Calculated properties

compound, symmetry, system, theory, result
ordered Mg₀.₅Hg₀.₂₅Zn₀.₂₅Te, Pmm2, (100) in-plane biaxial strain of +1.6%, r2SCAN+D3(BJ), E_strain 3.777 meV atom⁻¹; average in-plane stress (tensile positive) 1.169 GPa
ScRhTe, F4̄3m, "+2.25% (001) biaxial strain, out-of-plane dimension fixed", GGA-PBEsol, E_strain 17.05 meV atom⁻¹; average in-plane stress (tensile positive) 5.611 GPa
ruthenium metal, -, under uniaxial strain of -1.5% in the [0001] direction, GFN1-xTB (tight binding), "E_strain 4.139 meV atom⁻¹; uniaxial stress (+ tensile, − compressive) -6.647 GPa"
Zr₂Pt₂GaSb, I4̄2d, under uniaxial strain of +2.4% in the [110] direction, PET-OMAD-S (machine-learned potential), "E_strain 6.326 meV atom⁻¹; uniaxial stress (+ tensile, − compressive) 4.182 GPa"
ordered YAl₀.₅In₀.₅O₃, Cm, (100) in-plane biaxial strain of -2%, PET-MAD-S 1.6 (machine-learned potential), E_strain 9.032 meV atom⁻¹; average in-plane stress (tensile positive) -5.726 GPa
ordered In₀.₈Ga₀.₂P₀.₂As₀.₈, Imm2, under uniaxial strain of -2.4% in the [010] direction, BEEF-vdW, "E_strain 3.858 meV atom⁻¹; uniaxial stress (+ tensile, − compressive) -1.836 GPa"
ordered IrPTe₀.₇₅S₀.₂₅, R3, (0001) in-plane biaxial strain of -1.5%, r²SCAN, E_strain 7.892 meV atom⁻¹; average in-plane stress (tensile positive) -4.837 GPa
Ti₂W, I4/mmm, (001) in-plane biaxial strain of +1.5%, SevenNet-0 (machine-learned potential), E_strain 3.880 meV atom⁻¹; average in-plane stress (tensile positive) 2.534 GPa
MoZn₂Al, P4/mmm, sheared by +1.5% between the [100] and [001] axes, PET-OMAD-S (machine-learned potential), E_strain 1.048 meV atom⁻¹; shearing stress (τ) 1.570 GPa
MgCu2HfTe4, I-42m, -1% biaxial strain in the (001) plane, PET-OMAD-S (machine-learned potential), E_strain 0.758 meV atom⁻¹; average in-plane stress (tensile positive) -0.422 GPa
BeO, P42/mnm, +1% uniaxial strain along [110], PET-MAD-S 1.6 (machine-learned potential), "E_strain 0.773 meV atom⁻¹; uniaxial stress (+ tensile, − compressive) 3.464 GPa"
ordered Ga₀.₅Al₀.₅P, P3m1, under uniaxial strain of +2% in the [112̄0] direction, MACE-MPA-0 (machine-learned potential), "E_strain 2.898 meV atom⁻¹; uniaxial stress (+ tensile, − compressive) 2.199 GPa"
titania-II, Pbcn, sheared by +1.8% between the [001] and [100] axes, CHGNet 0.3.0 (machine-learned potential), E_strain 1.008 meV atom⁻¹; shearing stress (τ) 1.672 GPa
In₂GaP₂As, I4̄m2, "+3% (001) biaxial strain, out-of-plane dimension fixed", PET-MAD-S 1.6+D3(BJ) (machine-learned potential), E_strain 18.97 meV atom⁻¹; average in-plane stress (tensile positive) 3.913 GPa
Mg2ZnO3, P-6m2, +2% biaxial strain in the (0001) plane, r²SCAN, E_strain 6.480 meV atom⁻¹; average in-plane stress (tensile positive) 4.625 GPa
ordered CdSe₀.₅Te₀.₅, R3m, under uniaxial strain of -1% in the [0001] direction, bond-order (force field), "E_strain 0.556 meV atom⁻¹; uniaxial stress (+ tensile, − compressive) -0.584 GPa"
ceria (cerium(IV) oxide), -, (001) in-plane biaxial strain of -2.4%, optB86b-vdW+U, E_strain 20.97 meV atom⁻¹; average in-plane stress (tensile positive) -10.12 GPa
stannite CZTSe, -, (110) in-plane biaxial strain of -1%, PET-OMAD-S (machine-learned potential), E_strain 1.473 meV atom⁻¹; average in-plane stress (tensile positive) -1.070 GPa
ordered Si₀.₅Sn₀.₅, Pmma, (001) in-plane biaxial strain of +2.4%, GFN1-xTB (tight binding), E_strain 7.492 meV atom⁻¹; average in-plane stress (tensile positive) 1.741 GPa
sodium yttrium oxide, P6₃/mmc, under uniaxial strain of -1% in the [112̄0] direction, GGA-PBEsol, "E_strain 0.899 meV atom⁻¹; uniaxial stress (+ tensile, − compressive) -2.085 GPa"
Ag₁₀PtAu, Fmmm, (100) in-plane biaxial strain of -1.5%, MACE-MPA-0 (machine-learned potential), E_strain 3.904 meV atom⁻¹; average in-plane stress (tensile positive) -2.365 GPa
TlCdRhCl₆, P312, (101̄0) in-plane biaxial strain of -1%, r²SCAN, E_strain 0.539 meV atom⁻¹; average in-plane stress (tensile positive) -0.302 GPa
CsAlS₂, C2/c, under uniaxial strain of +2.4% in the [010] direction, rev-vdW-DF2, "E_strain 1.085 meV atom⁻¹; uniaxial stress (+ tensile, − compressive) 0.470 GPa"
RbCrS2, R3m, +1% biaxial strain in the (10-10) plane, SevenNet-l3i5 (machine-learned potential), E_strain 1.417 meV atom⁻¹; average in-plane stress (tensile positive) 1.030 GPa